| formula | case | theory | lowest Wiberg bond order from Pt to hydroxide | highest Wiberg bond order from Pt to hydroxide | Wiberg bond order from Pt to water |
|---|---|---|---|---|---|
| [Pt(OH)4(H2O)2] dissolved in water | singlet with an octahedral ligand arrangement | ωB97M-V/SMD//B3LYP-D4 with no outer waters | 0.46 | 0.61 | 0.27 |